Computed values

Compound & System & Theory & Remark & Result \\
\hline
the first transition state in the aqueous cleavage of the Si-O bond of SiF3-OSiF3 (a cluster model of SiO2) by acid hydrolysis with H3O⁺ & 3 further explicit waters, etchant at 1 mol/L, associative path; at this point: Si-O forms and H transfer & B3LYP-D4/C-PCM & the vibrations don't confirm a saddle & interatomic distance r(Si-O) for the bond to the departing group 1.608 angstrom; forming Si–O bond distance 2.369 angstrom; forming bond–leaving group bond angle 79 degrees \\
second transition state in the aqueous cleavage of the Si-O bond of Si(OH)3-OSiH3 (a cluster model of SiO2) by HF with HCl & 3 further explicit waters, etchant at 1 mol/L, its parts already together, associative path; at this point: H transfer & B3LYP-D4/C-PCM & - & interatomic distance r(Si-O) for the bond to the departing group 1.824 angstrom; imaginary frequency magnitude 553 cm-1 \\
fourth transition state in the aqueous cleavage of the Si-O bond of SiF3-OSi(OH)3 (a cluster model of SiO2) by HF2⁻ with NH4⁺ & 3 further explicit waters, etchant at 1 mol/L, its parts already together, associative path; at this point: Si-O breaks & B3LYP-D4/C-PCM & - & interatomic distance r(Si-O) for the bond to the departing group 3.144 angstrom; imaginary frequency magnitude 51 cm-1 \\
second transition state in the aqueous cleavage of the Si-O bond of Si(OH)F2-OSiH3 (a cluster model of SiO2) by HO2⁻ (keeping its O-O bond) & 3 further explicit waters, etchant at 1 mol/L, associative path; at this point: Si-O forms & B3LYP-D4/C-PCM & - & interatomic distance r(Si-O) for the bond to the departing group 1.675 angstrom; imaginary frequency magnitude 62 cm-1; forming Si–O bond distance 2.554 angstrom; forming bond–leaving group bond angle 177 degrees \\
intermediate of the gas-phase ligand exchange Ir(acac)(cod) + Si2H6 → IrH(cod) + CH3C(O)CHC(CH3)OSiH2SiH3 & singlet, whose only reacting bonds are the old Ir-O and the new Ir-H; acac: acetylacetonate, cod: 1,5-cyclooctadiene & ωB97X-D3(BJ) & - & silicon–oxygen distance for the bond that the reaction forms 3.15 angstrom; Mayer bond order of the new Si–O bond made by the reaction 0.00 \\
first intermediate for Si-O bond breaking with aqueous HF2⁻ as the etching species (SiO2 represented by the Si(OSiH3)(OH)2-OH cluster) & 3 further explicit waters, etchant at 1 mol/L, associative path; at this point: adduct & B3LYP-D4/C-PCM & - & interatomic distance r(Si-O) for the bond to the departing group 1.692 angstrom; length of the new Si-F bond 1.759 angstrom; angle between the newly bound group and the leaving group at the reaction center 89 degrees \\
the first intermediate in the aqueous cleavage of the Si-O bond of Si(OH)2F-OSiH3 (a cluster model of SiO2) by water (helped by H2SO4) & 3 further explicit waters, etchant at 1 mol/L, its parts already together, associative path; at this point: adduct & B3LYP-D4/C-PCM & - & interatomic distance r(Si-O) for the bond to the departing group 1.642 angstrom \\
first intermediate in the aqueous cleavage of the Si-O bond of Si(OH)-O at a corner of the prism Si6O9, on the edge between its two triangles, whose other corners bear H (a cluster model of SiO2) by acid hydrolysis with H3O⁺ & 3 further explicit waters, etchant at 1 mol/L, associative path; at this point: adduct & B3LYP-D4/C-PCM & - & interatomic distance r(Si-O) for the bond to the departing group 1.655 angstrom \\